Computed values

1. MnCoGe (space group #62), (101) face: RPBE ΔE_O (RPBE) -0.266 eV
2. B2 LaAg, (110) face: RPBE ΔE_O (RPBE) -2.64 eV
3. Nb2S (space group #12), (001) face: RPBE ΔE_O (RPBE) -0.75 eV
4. BaMo3Se3 (space group P63/m), (10-10) surface: RPBE ΔE_O (RPBE) -1.11 eV, CO adsorption energy (RPBE) -0.37 eV, E_ads(O) − E_ads(CO) (RPBE) -0.75 eV
5. KRuO4 (space group I41/a), (001) surface: RPBE (remark: relaxed again to a c axis 11% longer than its try's) ΔE_O (RPBE) 3.58 eV
6. AlMo4Se8 (space group #216), (100) face: RPBE ΔE_O (RPBE) 0.59 eV, CO adsorption energy (RPBE) -1.00 eV, E_ads(O) − E_ads(CO) (RPBE) 1.59 eV
7. Sr2Pd (space group #62), (101) face, slab: large: RPBE (remark: relaxed again to a c axis 13% longer than its try's) ΔE_O (RPBE) -2.19 eV
8. Fe2Co3Si (space group Cmmm), (010) surface: RPBE ΔE_O (RPBE) -0.382 eV
9. YRhGe (space group #62), (101) face: RPBE ΔE_O (RPBE) -1.555 eV
10. Nd4Ni7In8 (space group #65), (010) face: RPBE ΔE_O (RPBE) -1.01 eV, ΔE_C (RPBE) 3.03 eV, difference in energy of adsorption (C minus O) at the GGA-RPBE level 4.04 eV
11. SrRh4Sb2 (space group P42/mnm): RPBE ΔE_O (RPBE) -0.23 eV, ΔE_N (RPBE) -0.06 eV
12. SrPt2As2 (space group #14), (30-2) face: RPBE ΔE_O (RPBE) 0.292 eV, OOH adsorption energy (RPBE) 2.66 eV, E_ads(O) − E_ads(OOH) (RPBE) -2.36 eV
13. Fe3GaSi2 (space group #191), (10-10) face: RPBE ΔE_O (RPBE) -0.215 eV
14. ZrFe4Al (space group #216), (111) face: RPBE ΔE_O (RPBE) -1.223 eV
15. Nb2Ni7 (space group C2/m), (001) surface, slab: large: RPBE ΔE_O (RPBE) -0.955 eV
16. Fe3Sn (space group #59), (001) face: RPBE ΔE_O (RPBE) -0.297 eV